Within AM05, ZnHgB4C2Si2 [Pm] (remark: doubtful: it includes the strain energy of another functional's geometry) is found to have a HgB$_{2}$CSi–ZnB$_{2}$CSi mixing energy (Pmn21 endmembers as reference) of -0.308 meV per atom.